Computed values

Q: What does r2SCAN+rVV10 give for BiIn3Te2 (space group I4/mmm)?
A: The width of hyperbolic range is 0.00 eV and the mean interband ε2 from 800 to 2500 nm is 19.

Q: What does r²SCAN give for Al2Cu15La2 (space group R-3m)?
A: The formation energy is -0.14 eV per atom.

Task: estimate the r²SCAN result for AsTi3 (space group P42/n).
Answer: elastic constant (C16) -2.8 GPa

Q: What does r²SCAN give for Pd7Te (space group Fm-3m)?
A: The plasma frequency is 2.69 eV, the rms Fermi velocity is 1.77 ×10⁵ m/s and the resistivity times mean free path is 13.7 ×10⁻¹⁶ Ω m².